Compound  Symmetry  Method  Magnetic moment [μB/atom]
AuGeNa  Imm2, no. 44  r2SCAN  0.00
Be7Cr4Fe  P-3m1, no. 164  r2SCAN  0.23
Tl2HgSnS4  I-42m  r2SCAN+rVV10  0.00
F12K2Mn3  C222, no. 21  r2SCAN+U  0.65